First-principles data

Ge6Si5Sn5 [P1], neutral Sn vacancy (V_Sn) (site 1 of 5), relative to the pure elements, supercell of 32 atoms / mBEEF (remark: doubtful: it includes the strain energy of another functional's geometry) / formation energy: 2.69 eV